Calculated properties

When a Zn atom (bonded to 4 O at 1.90 to 2.12 Å) in amorphous InGaZnO_x (In/Ga/Zn molar ratio 1/1/2) (quenched structure 3, no defects) is calculated with LAK on r²SCAN geometries (remark: such values missed their lab check; a learned potential made the glass), the electric quadrupole interaction constant C_Q(⁶⁷Zn) is -23.9 MHz.